Simulation summary

## a-In-Ga-O (cation ratio In:Ga = 1:2), O atom (neighbours Ga at 2.09 Å (which has 5 O), In at 2.15 Å (5 O), In at 2.18 Å (6 O), In at 2.23 Å (6 O); 2.95 Å from the defect) at interstitial H (charge -1; as H on metal; nearest metals In at 1.9 Å, In at 2.0 Å, Ga at 3.2 Å, Ga at 3.2 Å and In at 3.5 Å)
r2SCAN results
remark: not checked against measurements; a learned potential made the glass; usually not the lowest form at this charge; includes a lasting rearrangement of the glass; without the cell's charged background, about 0.2 eV higher per unit of positive charge; with the core hole its sign may differ
O 1s binding energy shift without final-state effects, relative to the O average in the defect-free film: 0.37 eV
initial-state O 1s core-level shift (CLS) from the same atom's binding energy in the pristine structure: 0.37 eV

## amorphous In-Ga-Zn oxide (In:Ga:Zn = 3:1:1), O atom (neighbours Ga at 1.89 Å (which has 4 O), Zn at 2.08 Å (4 O), In at 2.15 Å (5 O), In at 2.18 Å (6 O); 2.64 Å from the defect) at an O vacancy holding one H (charge +1; as H on metal; the missing O was bonded to 2 In and 2 Zn; nearest metals Zn at 1.7 Å, Zn at 1.8 Å, In at 2.5 Å, In at 2.7 Å and Zn at 3.6 Å)
r2SCAN results
remark: not checked against measurements; a learned potential made the glass; without the cell's charged background, about 0.2 eV higher per unit of positive charge; with the core hole its sign may differ
O 1s binding energy shift without final-state effects, relative to the O average in the defect-free film: 0.54 eV
initial-state O 1s core-level shift (CLS) from the same atom's binding energy in the pristine structure: 0.44 eV

## amorphous Ga2O3, O atom (bonded to 3 Ga; 3.19 Å from the defect) (the lower in shift of 2 such) at interstitial H (charge -1; as a hydroxyl; nearest metals Ga at 2.4 Å, Ga at 2.5 Å, Ga at 2.6 Å, Ga at 2.6 Å and Ga at 2.9 Å)
r2SCAN results
remark: not checked against measurements; a learned potential made the glass; metals trap two of the electrons; includes a lasting rearrangement of the glass; without the cell's charged background, about 0.2 eV higher per unit of positive charge; with the core hole its sign may differ
O 1s binding energy shift without final-state effects, relative to the O average in the defect-free film: -0.55 eV
initial-state O 1s core-level shift (CLS) from the same atom's binding energy in the pristine structure: -0.92 eV

## a-Ga-Zn-O (cation ratio Ga:Zn = 5:1), O atom (bonded to 2 Ga and 1 Zn; to 3 Ga and 1 Zn without the defect; 3.21 Å from the defect) at interstitial H (charge -1; as H on metal; nearest metals Zn at 1.7 Å, Ga at 1.7 Å, Ga at 2.6 Å, Ga at 2.6 Å and Ga at 3.3 Å)
r2SCAN results
remark: not checked against measurements; a learned potential made the glass; usually not the lowest form at this charge; without the cell's charged background, about 0.2 eV higher per unit of positive charge; with the core hole its sign may differ
O 1s binding energy shift without final-state effects, relative to the O average in the defect-free film: 0.15 eV
initial-state O 1s core-level shift (CLS) from the same atom's binding energy in the pristine structure: -0.02 eV

## a-Ga-Zn-O (cation ratio Ga:Zn = 1:5), O atom (bonded to 1 Ga and 3 Zn; 2.80 Å from the defect) at an O vacancy holding two H (charge 0; as two H on metals; the missing O was bonded to 1 Ga and 3 Zn; nearest metals Ga at 1.6 Å, Zn at 2.1 Å, Zn at 2.2 Å, Zn at 3.0 Å and Zn at 3.5 Å)
r2SCAN results
remark: not checked against measurements; a learned potential made the glass; includes a lasting rearrangement of the glass; with the core hole its sign may differ
O 1s binding energy shift without final-state effects, relative to the O average in the defect-free film: -0.32 eV
initial-state O 1s core-level shift (CLS) from the same atom's binding energy in the pristine structure: -0.03 eV

## amorphous In-Zn oxide (In:Zn = 1:5), O atom (bonded to 2 In and 2 Zn; 3.80 Å from the defect) at interstitial H (charge +1; as a hydroxyl; nearest metals In at 2.5 Å, Zn at 2.5 Å, Zn at 2.6 Å, Zn at 2.8 Å and Zn at 2.8 Å)
r2SCAN results
remark: not checked against measurements; a learned potential made the glass; includes a lasting rearrangement of the glass; without the cell's charged background, about 0.2 eV higher per unit of positive charge; with the core hole its sign may differ
O 1s binding energy shift without final-state effects, relative to the O average in the defect-free film: 0.25 eV
initial-state O 1s core-level shift (CLS) from the same atom's binding energy in the pristine structure: 0.13 eV

## amorphous Ga-Zn oxide (Ga:Zn = 1:2), O atom (bonded to 1 Ga and 2 Zn; to 1 Ga and 3 Zn without the defect; 3.66 Å from the defect) at interstitial H (charge -1; as H on metal; nearest metals Zn at 1.7 Å, Zn at 1.7 Å, Zn at 2.6 Å, Ga at 2.7 Å and Zn at 2.7 Å)
r2SCAN results
remark: not checked against measurements; a learned potential made the glass; usually not the lowest form at this charge; without the cell's charged background, about 0.2 eV higher per unit of positive charge; with the core hole its sign may differ
O 1s binding energy shift without final-state effects, relative to the O average in the defect-free film: -0.23 eV
initial-state O 1s core-level shift (CLS) from the same atom's binding energy in the pristine structure: -0.13 eV

## amorphous In-Ga-Zn-O (In:Ga:Zn = 4:1:1), O atom (bonded to 1 In, 1 Ga and 1 Zn; 3.58 Å from the defect) at an O vacancy holding one H (charge +1; as H on metal; the missing O was bonded to 2 In, 1 Ga and 1 Zn; nearest metals Ga at 1.9 Å, In at 2.3 Å, Zn at 2.5 Å, In at 2.7 Å and In at 3.9 Å)
r2SCAN results
remark: not checked against measurements; a learned potential made the glass; without the cell's charged background, about 0.2 eV higher per unit of positive charge; with the core hole its sign may differ
O 1s binding energy shift without final-state effects, relative to the O average in the defect-free film: 0.37 eV
initial-state O 1s core-level shift (CLS) from the same atom's binding energy in the pristine structure: 0.08 eV

## amorphous In-Ga-Zn-O (In:Ga:Zn = 2:3:1), O atom (bonded to 1 In and 2 Ga; 3.87 Å from the defect) at interstitial H (charge -1; as H on metal; nearest metals In at 1.9 Å, In at 1.9 Å, In at 2.8 Å, Ga at 3.0 Å and Ga at 3.1 Å)
r2SCAN results
remark: not checked against measurements; a learned potential made the glass; usually not the lowest form at this charge; includes a lasting rearrangement of the glass; without the cell's charged background, about 0.2 eV higher per unit of positive charge; with the core hole its sign may differ
O 1s binding energy shift without final-state effects, relative to the O average in the defect-free film: 0.40 eV
initial-state O 1s core-level shift (CLS) from the same atom's binding energy in the pristine structure: 0.03 eV

## a-Ga-Zn-O (cation ratio Ga:Zn = 2:1), O atom (bonded to 3 Ga; to 4 Ga without the defect; 3.73 Å from the defect) at interstitial H (charge +1; as a hydroxyl; nearest metals Ga at 2.3 Å, Zn at 2.6 Å, Zn at 2.6 Å, Ga at 3.0 Å and Zn at 3.3 Å)
r2SCAN results
remark: not checked against measurements; a learned potential made the glass; without the cell's charged background, about 0.2 eV higher per unit of positive charge; with the core hole its sign may differ
O 1s binding energy shift without final-state effects, relative to the O average in the defect-free film: -0.46 eV
initial-state O 1s core-level shift (CLS) from the same atom's binding energy in the pristine structure: -0.10 eV

## a-In-Zn-O (cation ratio In:Zn = 5:1), O atom (bonded to 4 In; 3.56 Å from the defect) at an O vacancy holding two H (charge +2; as one H on metal and a hydroxyl; the missing O was bonded to 3 In; nearest metals In at 2.0 Å, In at 2.3 Å, In at 2.7 Å, Zn at 2.8 Å and In at 3.5 Å)
r2SCAN results
remark: not checked against measurements; a learned potential made the glass; without the cell's charged background, about 0.2 eV higher per unit of positive charge; with the core hole its sign may differ
O 1s binding energy shift without final-state effects, relative to the O average in the defect-free film: 0.21 eV
initial-state O 1s core-level shift (CLS) from the same atom's binding energy in the pristine structure: 0.07 eV

## amorphous In-Ga-Zn-O (In:Ga:Zn = 1:2:1), O atom (neighbours Ga at 1.87 Å (which has 4 O), Zn at 2.08 Å (4 O), In at 2.18 Å (6 O), In at 2.40 Å (6 O); 2.6 Å from the defect) at an O vacancy (charge +2; the missing O was bonded to 1 In and 2 Ga; nearest metals In at 2.4 Å, Ga at 2.4 Å, Zn at 2.7 Å, Zn at 2.8 Å and Zn at 3.0 Å)
r2SCAN results
remark: not checked against measurements; a learned potential made the glass; without the cell's charged background, about 0.2 eV higher per unit of positive charge; with the core hole its sign may differ
O 1s binding energy shift without final-state effects, relative to the O average in the defect-free film: 0.28 eV
initial-state O 1s core-level shift (CLS) from the same atom's binding energy in the pristine structure: 0.36 eV

## a-In-Ga-O (cation ratio In:Ga = 2:1), O atom (bonded to 3 In and 1 Ga; 2.65 Å from the defect) at interstitial H (charge +1; as a hydroxyl; nearest metals In at 2.5 Å, In at 2.5 Å, In at 2.8 Å, In at 3.0 Å and In at 3.1 Å)
r2SCAN results
remark: not checked against measurements; a learned potential made the glass; without the cell's charged background, about 0.2 eV higher per unit of positive charge; with the core hole its sign may differ
O 1s binding energy shift without final-state effects, relative to the O average in the defect-free film: 0.01 eV
initial-state O 1s core-level shift (CLS) from the same atom's binding energy in the pristine structure: 0.10 eV

## amorphous In-Ga-Zn-O (In:Ga:Zn = 2:1:3), O vacancy holding two H (charge 0)
r2SCAN results
remark: not checked against measurements; a learned potential made the glass; with the core hole its sign may differ
average over 7 defect sites of the mean initial-state O 1s core-level binding-energy shift of O atoms within 4 Å of the defect, relative to the same atoms without the defect: 0.02 eV
initial-state O 1s BE shift (avg. over O within 4 Å of the defect vs. same atoms without it, min. of 7 sites): -0.10 eV
initial-state ΔEB(O 1s) (mean for the defect's O neighbors within 4 Å, referenced to the same atoms in the defect-free cell, highest of 7 sites): 0.14 eV
1σ of the initial-state O 1s ΔBE across 7 sites (mean over O within 4 Å of the defect, vs. the same atoms without the defect): 0.08 eV

## amorphous In-Ga-Zn-O (In:Ga:Zn = 10:1:1), O atom (bonded to 4 In; to 3 In without the defect; 3.78 Å from the defect) at interstitial H (charge +1; as a hydroxyl; nearest metals In at 2.6 Å, In at 2.6 Å, Zn at 2.7 Å, In at 2.8 Å and In at 3.3 Å)
r2SCAN results
remark: not checked against measurements; a learned potential made the glass; without the cell's charged background, about 0.2 eV higher per unit of positive charge; with the core hole its sign may differ
O 1s binding energy shift without final-state effects, relative to the O average in the defect-free film: -0.06 eV
initial-state O 1s core-level shift (CLS) from the same atom's binding energy in the pristine structure: 0.20 eV

## a-In-Ga-O (cation ratio In:Ga = 3:1), O atom (bonded to 3 In and 1 Ga; 3.70 Å from the defect) at interstitial H (charge +1; as a hydroxyl; nearest metals Ga at 2.5 Å, In at 2.5 Å, Ga at 2.7 Å, In at 2.7 Å and Ga at 3.0 Å)
r2SCAN results
remark: not checked against measurements; a learned potential made the glass; includes a lasting rearrangement of the glass; without the cell's charged background, about 0.2 eV higher per unit of positive charge; with the core hole its sign may differ
O 1s binding energy shift without final-state effects, relative to the O average in the defect-free film: 0.43 eV
initial-state O 1s core-level shift (CLS) from the same atom's binding energy in the pristine structure: -0.03 eV

## amorphous In-Ga-Zn-O (In:Ga:Zn = 1:1:2), O atom (bonded to 1 In, 1 Ga and 1 Zn; 2.68 Å from the defect) at interstitial H (charge -1; as a hydroxyl; nearest metals Zn at 2.4 Å, Zn at 2.5 Å, Zn at 2.6 Å, Zn at 2.7 Å and In at 2.8 Å)
r2SCAN results
remark: not checked against measurements; a learned potential made the glass; it may ionize in a larger cell; metals trap two of the electrons, and in HSE06 such forms are almost never as stable as charge +1; without the cell's charged background, about 0.2 eV higher per unit of positive charge; with the core hole its sign may differ
O 1s binding energy shift without final-state effects, relative to the O average in the defect-free film: -0.51 eV
initial-state O 1s core-level shift (CLS) from the same atom's binding energy in the pristine structure: -0.26 eV

## amorphous In-Ga-Zn-O (In:Ga:Zn = 5:1:6), O atom (bonded to 2 In and 2 Zn; 2.74 Å from the defect) at an O vacancy with one H 2.5 Å away (charge -1; as H on metal; the missing O was bonded to 3 In; the metals nearest to the vacant site are In at 1.9 Å, In at 2.2 Å, In at 2.4 Å, In at 2.5 Å and Ga at 3.6 Å)
r2SCAN results
remark: not checked against measurements; a learned potential made the glass; it may ionize in a larger cell; metals trap two of the electrons, and in HSE06 such forms are almost never as stable as charge +1; includes a lasting rearrangement of the glass; without the cell's charged background, about 0.2 eV higher per unit of positive charge; with the core hole its sign may differ
O 1s binding energy shift without final-state effects, relative to the O average in the defect-free film: -0.13 eV
initial-state O 1s core-level shift (CLS) from the same atom's binding energy in the pristine structure: 0.08 eV

## a-In-Ga-O (cation ratio In:Ga = 1:5), O atom (bonded to 3 Ga; 3.70 Å from the defect) at interstitial H (charge +1; as a hydroxyl; nearest metals Ga at 2.4 Å, Ga at 2.6 Å, Ga at 2.7 Å, In at 2.8 Å and In at 2.9 Å)
r2SCAN results
remark: not checked against measurements; a learned potential made the glass; without the cell's charged background, about 0.2 eV higher per unit of positive charge; with the core hole its sign may differ
O 1s binding energy shift without final-state effects, relative to the O average in the defect-free film: 0.01 eV
initial-state O 1s core-level shift (CLS) from the same atom's binding energy in the pristine structure: 0.14 eV

## amorphous In-Zn oxide (In:Zn = 1:1), O atom (bonded to 4 In; 3.54 Å from the defect) at interstitial H (charge -1; as a hydroxyl; nearest metals Zn at 2.4 Å, Zn at 2.5 Å, Zn at 2.6 Å, Zn at 2.8 Å and In at 3.3 Å)
r2SCAN results
remark: not checked against measurements; a learned potential made the glass; it may ionize in a larger cell; metals trap two of the electrons, and in HSE06 such forms are almost never as stable as charge +1; without the cell's charged background, about 0.2 eV higher per unit of positive charge; with the core hole its sign may differ
O 1s binding energy shift without final-state effects, relative to the O average in the defect-free film: -0.42 eV
initial-state O 1s core-level shift (CLS) from the same atom's binding energy in the pristine structure: 0.02 eV

## amorphous In-Ga-Zn-O (In:Ga:Zn = 4:2:3), O atom (bonded to 2 In, 1 Ga and 1 Zn; to 2 In and 1 Ga without the defect; 3.13 Å from the defect) at an O vacancy holding two H (charge 0; as two H on metals; the missing O was bonded to 1 In, 1 Ga and 2 Zn; nearest metals Ga at 1.6 Å, Zn at 1.9 Å, In at 2.5 Å, Zn at 2.7 Å and Zn at 3.4 Å)
r2SCAN results
remark: not checked against measurements; a learned potential made the glass; with the core hole its sign may differ
O 1s binding energy shift without final-state effects, relative to the O average in the defect-free film: 0.07 eV
initial-state O 1s core-level shift (CLS) from the same atom's binding energy in the pristine structure: 0.27 eV

## amorphous In-Ga-Zn-O (In:Ga:Zn = 3:1:2), O atom (bonded to 1 In and 2 Ga; 3.18 Å from the defect) at an O vacancy holding one H (charge +1; as H on metal; the missing O was bonded to 1 In and 2 Zn; nearest metals Zn at 1.9 Å, Zn at 2.0 Å, In at 2.1 Å, In at 3.3 Å and Ga at 3.4 Å)
r2SCAN results
remark: not checked against measurements; a learned potential made the glass; without the cell's charged background, about 0.2 eV higher per unit of positive charge; with the core hole its sign may differ
O 1s binding energy shift without final-state effects, relative to the O average in the defect-free film: 0.83 eV
initial-state O 1s core-level shift (CLS) from the same atom's binding energy in the pristine structure: 0.09 eV

## a-In-Zn-O (cation ratio In:Zn = 2:1), O atom (bonded to 2 In and 2 Zn; 3.54 Å from the defect) (the higher in shift of 2 such) at an O vacancy holding two H (charge +2; as one H on metal and a hydroxyl; the missing O was bonded to 4 In; nearest metals In at 2.1 Å, In at 2.3 Å, In at 2.3 Å, In at 2.7 Å and Zn at 3.7 Å)
r2SCAN results
remark: not checked against measurements; a learned potential made the glass; without the cell's charged background, about 0.2 eV higher per unit of positive charge; with the core hole its sign may differ
O 1s binding energy shift without final-state effects, relative to the O average in the defect-free film: 0.61 eV
initial-state O 1s core-level shift (CLS) from the same atom's binding energy in the pristine structure: 0.31 eV

## amorphous In-Ga-Zn oxide (In:Ga:Zn = 3:2:1), O atom (neighbours Ga at 1.88 Å (which has 4 O), Ga at 2.01 Å (5 O), In at 2.13 Å (5 O), In at 2.45 Å (5 O); 3.39 Å from the defect) at an O vacancy (charge 0; the missing O was bonded to 1 In, 1 Ga and 2 Zn; nearest metals In at 1.7 Å, Zn at 1.9 Å, Zn at 2.2 Å, Ga at 2.6 Å and In at 3.6 Å)
r2SCAN results
remark: not checked against measurements; a learned potential made the glass; includes a lasting rearrangement of the glass; with the core hole its sign may differ
O 1s binding energy shift without final-state effects, relative to the O average in the defect-free film: 0.95 eV
initial-state O 1s core-level shift (CLS) from the same atom's binding energy in the pristine structure: -0.41 eV

## amorphous In-Ga-Zn-O (In:Ga:Zn = 1:1:4), O atom (bonded to 1 Ga and 2 Zn; 2.59 Å from the defect) at an O vacancy holding one H (charge -1; as H on metal; the missing O was bonded to 1 In and 2 Zn; nearest metals Zn at 1.6 Å, Zn at 1.8 Å, In at 1.8 Å, Zn at 2.8 Å and In at 2.9 Å)
r2SCAN results
remark: not checked against measurements; a learned potential made the glass; metals trap two of the electrons, and in HSE06 such forms are almost never as stable as charge +1; without the cell's charged background, about 0.2 eV higher per unit of positive charge; with the core hole its sign may differ
O 1s binding energy shift without final-state effects, relative to the O average in the defect-free film: -0.33 eV
initial-state O 1s core-level shift (CLS) from the same atom's binding energy in the pristine structure: -0.05 eV

## amorphous In-Ga-Zn-O (In:Ga:Zn = 2:1:2), O atom (bonded to 2 In and 1 Ga; 3.34 Å from the defect) at an O vacancy holding two H (charge 0; as two H on metals; the missing O was bonded to 3 In and 1 Zn; nearest metals In at 2.0 Å, Zn at 2.1 Å, In at 2.2 Å, In at 2.3 Å and Zn at 3.6 Å)
r2SCAN results
remark: not checked against measurements; a learned potential made the glass; with the core hole its sign may differ
O 1s binding energy shift without final-state effects, relative to the O average in the defect-free film: -0.03 eV
initial-state O 1s core-level shift (CLS) from the same atom's binding energy in the pristine structure: -0.10 eV

## amorphous In-Ga-Zn-O (In:Ga:Zn = 5:1:3), O atom (bonded to 3 In and 1 Zn; 2.38 Å from the defect) at interstitial H (charge -1; as a hydroxyl; nearest metals Zn at 2.6 Å, Zn at 2.6 Å, In at 2.6 Å, In at 2.6 Å and Ga at 2.7 Å)
r2SCAN results
remark: not checked against measurements; a learned potential made the glass; metals trap two of the electrons, and in HSE06 such forms are almost never as stable as charge +1; includes a lasting rearrangement of the glass; without the cell's charged background, about 0.2 eV higher per unit of positive charge; with the core hole its sign may differ
O 1s binding energy shift without final-state effects, relative to the O average in the defect-free film: 0.02 eV
initial-state O 1s core-level shift (CLS) from the same atom's binding energy in the pristine structure: -0.24 eV

## amorphous In-Zn oxide (In:Zn = 1:3), O atom (bonded to 4 Zn; 2.99 Å from the defect) at interstitial H (charge +1; as a hydroxyl; nearest metals Zn at 2.3 Å, Zn at 2.5 Å, Zn at 2.5 Å, Zn at 2.5 Å and In at 2.6 Å)
r2SCAN results
remark: not checked against measurements; a learned potential made the glass; without the cell's charged background, about 0.2 eV higher per unit of positive charge; with the core hole its sign may differ
O 1s binding energy shift without final-state effects, relative to the O average in the defect-free film: 0.30 eV
initial-state O 1s core-level shift (CLS) from the same atom's binding energy in the pristine structure: 0.19 eV

## amorphous In-Ga-Zn-O (In:Ga:Zn = 1:3:6), O atom (bonded to 1 In and 2 Ga; 3.26 Å from the defect) at an O vacancy holding one H (charge +1; as H on metal; the missing O was bonded to 1 In, 1 Ga and 2 Zn; nearest metals Zn at 1.9 Å, Zn at 2.0 Å, Ga at 2.4 Å, In at 2.4 Å and Zn at 2.9 Å)
r2SCAN results
remark: not checked against measurements; a learned potential made the glass; without the cell's charged background, about 0.2 eV higher per unit of positive charge; with the core hole its sign may differ
O 1s binding energy shift without final-state effects, relative to the O average in the defect-free film: 0.44 eV
initial-state O 1s core-level shift (CLS) from the same atom's binding energy in the pristine structure: 0.22 eV

## amorphous In-Ga-Zn-O (In:Ga:Zn = 1:3:2), O atom (bonded to 2 Ga and 1 Zn; 3.13 Å from the defect) at an O vacancy (charge 0; the missing O was bonded to 2 Ga and 1 Zn; nearest metals Ga at 1.7 Å, Ga at 1.7 Å, Zn at 2.8 Å, Ga at 3.2 Å and Ga at 3.3 Å)
r2SCAN results
remark: not checked against measurements; a learned potential made the glass; with the core hole its sign may differ
O 1s binding energy shift without final-state effects, relative to the O average in the defect-free film: 0.01 eV
initial-state O 1s core-level shift (CLS) from the same atom's binding energy in the pristine structure: -0.05 eV

## amorphous InGaZnO4 of low density (5.53 g/cm³), O atom (bonded to 1 In and 2 Ga; 3.47 Å from the defect) at two interstitial H from a split H2 (charge 0; as one H on metal and a hydroxyl; the metals nearest to either H are Zn at 1.7 Å, Zn at 1.7 Å, Zn at 2.3 Å, Ga at 2.4 Å and Ga at 2.6 Å)
r2SCAN results
remark: not checked against measurements; a learned potential made the glass; with the core hole its sign may differ
O 1s binding energy shift without final-state effects, relative to the O average in the defect-free film: -0.01 eV
initial-state O 1s core-level shift (CLS) from the same atom's binding energy in the pristine structure: -0.12 eV

## amorphous In-Ga oxide (In:Ga = 1:1), O atom (bonded to 2 In and 2 Ga; to 2 In and 1 Ga without the defect; 3.44 Å from the defect) at an O vacancy with one H 3.3 Å away (charge -1; as H on metal; the missing O was bonded to 1 In and 2 Ga; the metals nearest to the vacant site are In at 1.5 Å, Ga at 1.7 Å, Ga at 2.7 Å, Ga at 3.5 Å and In at 3.7 Å)
r2SCAN results
remark: not checked against measurements; a learned potential made the glass; metals trap two of the electrons, and in HSE06 such forms are almost never as stable as charge +1; without the cell's charged background, about 0.2 eV higher per unit of positive charge; with the core hole its sign may differ
O 1s binding energy shift without final-state effects, relative to the O average in the defect-free film: 0.06 eV
initial-state O 1s core-level shift (CLS) from the same atom's binding energy in the pristine structure: -0.09 eV